formula, space group, case, functional, remark, work function [eV]
orthorhombic Au3In2Sb(0 1 0) surface, Cmcm, 11.1 Å film, HSEsol, -, 4.29
Fe5B2, Cmmm, "(100) surface, 4.3 Å film", PBEsol, -, 4.45
hexagonal Nb2Mn3Al(10-10) surface, P63/mmc, 8.3 Å film, HSE06, doubtful, 4.30
orthorhombic ZrMoSi(0 0 1) surface, Pnma, 4.1 Å film, optB88-vdW, -, 4.42
orthorhombic TiMoAl2(0 1 0) surface, Imm2, 10.5 Å film, r²SCAN+D3(BJ)-ATM, -, 4.34
tetragonal Ti4VGe3(1 0 1) surface, I4/mcm, 8.8 Å film, HSE06, -, 3.80
TiRhPtAu, I-4m2, "(100) surface, 11.9 Å film", HSE06, -, 4.52
Ca4PtAu, -, "(101) slab, about 12 Å thick ({111} on the underlying cubic axes)", r2SCAN, -, 2.73
orthorhombic Fe2NiB(0 1 0) surface, Pnma, 9.8 Å film, r2SCAN, -, 3.79
MgHfBi, -, "(100) film, about 11 Å thick ({110} on the underlying tetragonal axes)", optPBE-vdW, -, 4.08
monoclinic Co4Ni8Cu(1 0 0) surface, C2/m, 3.9 Å film, PBEsol, -, 4.54
tetragonal ScNbGe(0 0 1) surface, P4/nmm, 22.1 Å film, PBEsol, -, 2.70
hexagonal Nb2Co3Al(10-10) surface, P63/mmc, 8.4 Å film, PBEsol, -, 4.35
tetragonal Ag7Cu3(1 1 0) surface, P4mm, 6.0 Å film, r²SCAN+SOC, -, 4.40
tetragonal BaZn2Sb2(1 0 0) surface, P4/nmm, 12.6 Å film, r²SCAN+SOC, -, 3.68
CrRuIrGa, F-43m, "(110) surface, 6.3 Å film", LDA, not the ground state, 4.88
Pd3CuIn2, P4/mmm, "(110) surface, 6.9 Å film", HSE12s, -, 4.60
rhombohedral VMo4(0001) surface, R-3m, 4.5 Å film, HSE06, -, 3.62
cubic ScRhCuAl(1 1 0) surface, F-43m, 10.9 Å film, PBEsol, -, 3.97
tetragonal Zr2PdAl2(1 0 0) surface, P4/mbm, 9.7 Å film, HSE06, -, 3.40
NbTi5C6, C2/m, "(010) surface, 13.8 Å film", v2-sregTM, -, 3.88
cubic MgV4S8(0 0 1) surface, F-43m, 14.6 Å film, LDA, doubtful, 5.58
Al12Si, Im-3, "(001) surface, 7.6 Å film", HSE06, -, 4.14
orthorhombic KAgF3(1 0 0) surface, Pnma, 12.3 Å film, r²SCAN+SOC, -, 6.30
trigonal HgAs2(10-11) surface, P-3m1, 13.9 Å film, r2SCAN, -, 4.61
Ta2BSe2, -, sheet, rVV10, -, 5.23
PdAuAgCu, P4mm, "(110) surface, 6.1 Å film", PBEsol, -, 4.98
B19 WIr(0 0 1) surface, -, 14.4 Å film, r2SCAN, -, 5.15
CaLaNi4Ge2, P-6m2, "(11-20) surface, 6.1 Å film", r2SCAN, -, 3.52
orthorhombic SrCaInN(1 1 0) surface, Cmcm, 10.6 Å film, PBEsol, -, 2.62
monoclinic Sc2Cu2Zn3(1 0 0) surface, C2/m, 4.2 Å film, HSE12s, -, 3.30
rhombohedral SrPd2Al(10-10) surface, R-3m, 10.0 Å film, r²SCAN+rVV10, -, 3.38